First-principles data

Formula & Symmetry & Case & Theory & Result \\
\hline
BaCaAg10 & P6/mmm & - & PBEsol & G-modulus 27 GPa; elastic modulus (E) 73 GPa \\
Y6ScS8 & Fm-3m & - & r2SCAN with the coupling to phonons & r2SCAN electronic specific heat coefficient γ, including any spin-orbit correction 16.46 mJ/(mol K²) \\
CdHgPt₂(110) surface & I4/mmm & - & r2SCAN & γ_surf 1.08 J m⁻² \\
Bi₂InLi₃(110) surface & I4̄2d & - & r2SCAN+rVV10 & IP 4.15 eV \\
InMg₆NaO₈ & Fm3̄m & - & r2SCANh & average volume per atom 10.0 Å³ per atom \\
PtPdIr & P3̄m1 & - & r2SCAN+rVV10 & energy width of the hyperbolic regime 0.00 eV; CIE 1976 a,b chroma 2; L* 90; colour coordinate a* 0.00; b* color value (+ yellow, − blue) 2; lowest plasma energy ħω_p over all polarisations 5.62 eV \\
MgBe2O3 & Cmc21 & - & r2SCAN & G-modulus 105 GPa; elastic modulus (E) 265 GPa \\
TiMgSb₂O₈ & Immm & - & r2SCAN & ΔH_f -2.27 eV/atom \\
Li₂GeSe₃ & Imm2 & - & r2SCAN+rVV10 & magnetic moment 0.00 μ_B/atom \\
ReSeS & P-1 & temperature: 300, mass of: S, mass: 79.0 & Boltzmann equation in r2SCAN+rVV10, with S's mass set to 79 & average lattice thermal conductivity at 300 K (BTE, r2SCAN) with the atomic mass of one element changed 24.41 W m⁻¹ K⁻¹; lattice thermal conductivity along the most conductive direction at 300 K (BTE, r2SCAN, atomic mass of one element changed) 39.41 W m⁻¹ K⁻¹; lowest directional κ_L at 300 K (r2SCAN, phonon BTE, mass of one element altered) 1.52 W m⁻¹ K⁻¹; ratio of κ_ph along the most conductive direction to that along the least conductive at 300 K with one element assigned a different mass (Boltzmann transport, r²SCAN meta-GGA) 25.92; orientationally averaged lattice thermal conductivity κ_l at 300 K with monoisotopic elements and mass substitution on one species (Peierls–Boltzmann equation, r2SCAN) 24.95 W m⁻¹ K⁻¹; mean relative phonon linewidth at 300 K (BTE, r2SCAN, one element's mass changed) 0.30 % \\
SrBr₃ & R3̄c & - & r2SCAN & magnetic moment 0.25 μ_B/atom \\
Hf2CoCuSn2 & P-42c & - & r2SCAN & theoretical E_gap 0.40 eV \\
ZnIr₂Ti(100) surface & Fm3̄m & - & r2SCAN & WF 4.07 eV \\
GeMoN₂S & P3m1 & - & HSE06 & magnetic moment 0.00 μ_B/atom \\
Rb8In27Sb19 & P-4 & - & r2SCAN+rVV10 & G-modulus 19 GPa; elastic modulus (E) 48 GPa \\
ScBiS₃ & Pnma & - & r2SCAN & bulk modulus B_0 72 GPa \\